crystal & system & functional & remark & F 1s BE shift (reference: F attached to W in WOF$_{4}$ vapor) [eV] \\
\hline
α-cristobalite SiO2(101) with 4.9 single silanols per nm² & F atom (bonded to W; accepting an H bond from O; one of 4 alike) of intact adsorbed WOF4, coverage 0.61 per nm² & PBEsol ΔSCF on r²SCAN+rVV10 geometries & not checked against measurements & -1.25 \\